| crystal | space group | theory | relative increase in magnetic moments upon 1% volume expansion [%] |
|---|---|---|---|
| dicobalt boride | I4/mcm | r²SCAN | 0.72 |
| Co3Ni | P6_3/mmc | r²SCAN | 0.44 |
| Ni2MnGa | I4/mmm | r²SCAN | 0.52 |